DFT results

When SnCaSe$_{2}$F [P4/nmm, No. 129] is calculated with r²SCAN+rVV10, the absorptive part of the interband relative permittivity at 0.5 eV is 0.00, the absorptive part of the interband relative permittivity at 0.75 eV is 0.08, the absorptive part of the interband relative permittivity at 1 eV is 0.24, the absorptive part of the interband relative permittivity at 1.25 eV is 0.36, the absorptive part of the interband relative permittivity at 1.5 eV is 1.5 and the absorptive part of the interband relative permittivity at 2 eV is 1.9.
We ran DFT-r2SCAN on NpNaO$_{3}$ [Cc, No. 9] and found that its formation energy is -2.93 eV per atom.
When CrAlGeO$_{6}$ [P4$_{2}$nm, No. 102] is calculated with r²SCAN+U, the magnitude of C$_{Q}$(Cr) is 29.5 MHz, the frequency of the uppermost Cr NQR line is 15.0 MHz, the electric field gradient V$_{zz}$ at Ge is -1.67 ×10²¹ V/m², the EFG asymmetry parameter η at the Ge site is 0.36, the magnitude of C$_{Q}$(Ge) is 7.90 MHz and the frequency of the uppermost Ge NQR line is 1.30 MHz.
We ran r²SCAN shifted to the HSE06 gap on SrCaF4 [P4/mmm] and found that its E$_{onset}$ (direct absorption, α = 1/μm) is 9.25 eV, its calculated absorption onset energy minus bandgap is 0.19 eV, its E$_{onset}$ (direct absorption, α = 10/μm) is 9.85 eV, its direct absorption coefficient at 589 nm is 0.00 per μm and its ideal PCE at 0.5 μm absorber thickness (direct transitions only) is 0.0 %.
We ran r²SCAN+rVV10 on AgYBaTe$_{2}$S [Cmcm, No. 63] and found that its dE_g/dP is -61.3 meV/GPa, its calculated slope of E$_{g}$ versus the natural logarithm of volume is 2.91 eV, its calculated direct-gap volume deformation potential a$_{V}$ is 2.05 eV and its bulk modulus B is 47.4 GPa.
We ran r²SCAN+rVV10 on ZnNi$_{2}$Sr$_{2}$ [R-3m, No. 166] and found that its mean Bader atomic volume of strontium is 36.8 Å³, its mean Bader atomic volume of nickel is 20.7 Å³ and its mean Bader atomic volume of zinc is 18.6 Å³.
When Nb5B2As [I4/mcm] is calculated with DFT-r2SCAN, the magnitude of C$_{Q}$(As) is 46.1 MHz and the frequency of the uppermost As NQR line is 23.0 MHz.
We ran DFT-r2SCAN on MnCo3Ir12 [P4/mmm] and found that its minimum cobalt–iridium bond distance d$_{min}$ is 2.67 Å, its shortest Ir–Ir distance is 2.67 Å and its minimum manganese–iridium bond distance d$_{min}$ is 2.68 Å.
We ran DFT-r2SCAN on Ga$_{2}$Mg$_{3}$ [R-3c, No. 167] and found that its formation energy is -0.08 eV per atom.
When PtLaCa [Amm2, No. 38] is calculated with DFT-r2SCAN, the resistivity–mean free path product along the worst axis is 33.6 ×10⁻¹⁶ Ω m².
We ran r²SCAN+rVV10 on NaAuI2 [R-3m] and found that its effective hole mass parallel to the ab plane is 1.8 m0 and its hole eff. mass (c direction) is 1.1 m0.
We ran r²SCAN+U on Cr$_{3}$Ni$_{3}$Li$_{4}$Te$_{2}$O$_{16}$ [Cm, No. 8] and found that its electronic density of states at the Fermi level N(E$_{F}$) is 0.15 per eV per atom.